Computed values

PBEsol+D3(BJ) predicts that a sheet of As (Cmce) (3 layers) has a work function of 4.37 eV. In the lab, As (amorphous) shows a work function of 4.66 eV (300 K, photoelectric emission).
PBEsol predicts that the (001) surface of Sc2InN3 (Immm) (4.8 Å film) has a work function of 3.70 eV.
PBEsol gives the (100) surface of Fe2CoNi (Pmma) (5.3 Å film) a work function of 4.79 eV.
PW91 predicts that a (101)-oriented surface of tetrataenite (NiFe) (10.1 Å thick) has a work function of 4.83 eV.
PBEsol gives the W3GeSi5(001) surface (C2) (13.3 Å thick) a work function of 4.39 eV.
PBE predicts that the half-Heusler HfNiSi(110) surface (6.1 Å thick) has a work function of 4.12 eV.
PBE gives the MnZnTe2(10-10) surface (P-3m1) (3.6 Å thick) a work function of 4.62 eV.
LDA gives the (100) surface of YAl4N5 (C2/m) (4.3 Å film) a work function of 5.27 eV.
PBE predicts that the NbGeCSi(11-20) surface (P3m1) (5.5 Å thick) has a work function of 3.94 eV.
PBEsol predicts that a thin film exposing the (0001) face of Ti (~12 Å thick, outermost Ti replaced by In) has a work function of 4.22 eV.
r²SCAN predicts that the (001) surface of AuGa (Pnma) (12.6 Å film) has a work function of 4.28 eV.
PBE gives the TiTaSi2(11-20) surface (R-3m) (7.2 Å thick) a work function of 4.52 eV.
PBEsol predicts that a thin film exposing the (11-20) face of NiCu (≈7-Å-thick layer, film plane {110} in the underlying cubic frame) has a work function of 4.54 eV.
PBEsol gives a thin film exposing the (11-20) face of NiAs (thickness ≈ 7 Å) a work function of 4.99 eV.
r2SCAN+rVV10+SOC gives a sheet of ReSTe (R3m) (2 layers) (remark: doubtful) a work function of 4.79 eV.
PBE predicts that a thin film exposing the (10-11) face of Ni3S2 (thickness ≈ 12 Å) has a work function of 4.63 eV.